First-principles data

crystal & space group & system & theory & cell volume per atom [A^3/atom] \\
\hline
hexagonal intermetallic Mn$_3$Sn & P6$_3$/mmc & +1% biaxial strain parallel to (0001) & MACE-MPA-0 (machine-learned potential) & 14.2 \\
orthorhombic intermetallic TiPtAl$_2$ & Pmc2$_1$ & - & PET-OMat-S (machine-learned potential) & 15.6 \\